- PdNi3Ge2Si2 in Pm, +1.6% biaxial strain in the (100) plane: PBE+rVV10L (remark: doubtful) strain energy 4.842 meV/atom
- Sr2TiSnO6 in I4/m, +1.2% biaxial strain in the (001) plane: MACE-MPA-0 (machine-learned potential) strain energy 3.073 meV/atom, mean in-plane stress σ∥ (positive = tensile) 3.120 GPa
- WMoS2Se2 in P3m1, +2.4% biaxial strain in the (0001) plane, other dimensions held: LDA (VWN) (remark: doubtful: it includes the strain energy of another functional's geometry) strain energy 29.75 meV/atom
- matlockite PbFCl, -1.5% biaxial strain in the (001) plane: DFT (PBEsol) strain energy 2.464 meV/atom, mean in-plane stress σ∥ (positive = tensile) -1.226 GPa